optB86b-vdW run on CdPd7 (No. 225) finished: DOS within ~0.2 eV of EF = 1.470 states/eV per atom
DFT (PBEsol) run on Na4ZnAs2 (R-3m) (remark: doubtful) finished: orientationally averaged electronic relative permittivity εr,∞ = 6.519, isotropic average of the lattice thermal conductivity tensor at 300 K = 1.609 W/(m K), lattice thermal conductivity perpendicular to the c axis at 300 K = 1.754 W/(m K), c-axis κ_lat at 300 K = 1.319 W/(m K), Tr(κL)/3 at 300 K with zero isotopic mass variance = 1.612 W/(m K), long-wavelength refractive index n∞ averaged over polarisation directions = 2.553
HISS run on Cd3MgS4 (Amm2) finished: calculated minimum direct energy gap = 3.026 eV
hybrid DFT (HSE06) run on TiZnCu2S2Se2 (No. 42) finished: calculated bandgap energy = 1.34 eV
SevenNet-0 (machine-learned potential) run on AlTiSc2O (No. 123) (remark: doubtful: it relaxed to a cell whose proportions differ from the given one's by over 8%) finished: lowest zone-center optical phonon frequency (negative if imaginary) = 61.86 cm^-1
DFT (LDA) run on InCuTi4C2 (No. 187) finished: formation energy from the elements = -0.59 eV/atom
DFT (PBEsol) run on rhombohedral NbKO3 (No. 160), uniaxial strain ∥ [1-100]: +1.5%, transverse dimensions constant finished: strain energy per atom = 2.027 meV/atom, σ (uniaxial, tension positive) = 3.286 GPa
r2SCAN+rVV10 run on Sn4PbSeTe4 (No. 107) finished: volume = 31.5 Å³ per atom
PET-OMat-S (machine-learned potential) run on Cd3PbSSe3 (No. 25) finished: volume = 31.3 Å³ per atom
DFT (r2SCAN) run on PbSn3Se2Te2 (No. 42) finished: enthalpy of mixing ΔH_mix from the Pmm2 end members Pb2SeTe and Sn2SeTe = 4.150 meV/atom
MS2 run on SrOBr (No. 12), at a pressure of 6 GPa finished: calculated minimum direct energy gap = 3.359 eV
DFT (r2SCAN) run on Al2Au2SeS3 (No. 1) finished: average electron effective mass = 0.31 mₑ
DFT (r2SCAN) run on Mn2SiSe4 (No. 65) finished: formation energy from the elements = -0.67 eV/atom
hybrid DFT (HSE06) run on CdMgSeS (No. 7) finished: calculated bandgap energy = 2.61 eV
PET-OMat-S (machine-learned potential) run on Ga3Co2Mn (No. 123), -2.4% biaxial strain parallel to (110) finished: strain energy per atom = 11.06 meV/atom, ⟨σ∥⟩ (tension positive) = -6.195 GPa
HSE06+D3 run on HfS2 (No. 166) finished: volume = 23.2 Å³ per atom
DFT (PBEsol) run on Zn3Si (No. 25), with the lattice vectors of Cu3Si finished: DOS within ~0.2 eV of EF = 0.311 states/eV per atom, average band velocity magnitude at EF = 10.90 10⁵ m/s
DFT (PBEsol) run on Sc2RuPd (P4/mmm) finished: electron-phonon resistivity at 300 K = 5.8 μΩ-cm
r2SCAN-L run on SnAu (No. 11) (remark: doubtful: it includes the strain energy of another functional's geometry) finished: energy relative to the P63/mmc phase = 12.05 meV/atom
hybrid DFT (HSE06) run on RuLaSi3 (No. 107) (remark: without LO-TO splitting) finished: highest phonon wavenumber at q = 0 (without LO–TO splitting) = 392 cm^-1
DD-PBE0 run on InAl3P3Sb (Pmm2), +3% biaxial strain in the (001) plane, other dimensions held finished: calculated bandgap energy = 1.53 eV
DFT (PBEsol) run on Nb3Cu (Pm-3n) finished: volume = 16.2 Å³ per atom
MACE-MPA-0 (machine-learned potential) run on Fe2Pr (No. 227) finished: volume = 17.5 Å³ per atom
DFT (r2SCAN) run on PdZrMg2 (No. 123) finished: volume = 19.0 Å³ per atom
DFT (LDA) run on Ta2BaKO6 (No. 225) finished: DOS within ~0.2 eV of EF = 0.164 states/eV per atom
PET-OMat-S (machine-learned potential) run on W2IrPt (Cmmm) finished: shear modulus (VRH average) = 160.7 GPa, E_VRH = 409.6 GPa, energy relative to the Pmm2 phase = 43.88 meV/atom, Poisson's ratio from the Hill-averaged bulk and shear moduli = 0.275, longitudinal sound velocity vl (polycrystalline) = 5.035 km s⁻¹, vt (polycrystal) = 2.806 km s⁻¹
LDA (VWN) run on BiSbSeTe2 (P2/m) (remark: doubtful: it includes the strain energy of another functional's geometry) finished: enthalpy of mixing ΔH_mix from the R-3m end members Sb2SeTe2 and Bi2SeTe2 = 2.286 meV/atom
DFT (PBEsol) run on Pd2ZrO6 (No. 162), -1% strain applied along the [1-100] axis (remark: doubtful) finished: orientationally averaged electronic relative permittivity εr,∞ = 10.02, long-wavelength refractive index n∞ averaged over polarisation directions = 3.165
hybrid DFT (HSE06) run on InAu2Sb (R-3m) finished: DOS within ~0.2 eV of EF = 0.387 states/eV per atom, average band velocity magnitude at EF = 12.26 10⁵ m/s
BEEF-vdW run on Bi6Pt5Ca (No. 155) finished: volume = 25.9 Å³ per atom
DFT (PBEsol) run on Ga2ZnGeN4 (No. 6), with the lattice vectors of ZnAl2GeN4 (remark: doubtful) finished: εs = 10.2
Stillinger-Weber (force field) run on Zn2HgCd5S8 (No. 156) finished: shear modulus (VRH average) = 37.58 GPa, E_VRH = 95.97 GPa, stiffness matrix element C11 = 126.8 GPa, stiffness matrix element C12 = 45.64 GPa, stiffness matrix element C13 = 43.15 GPa, stiffness matrix element C33 = 127.6 GPa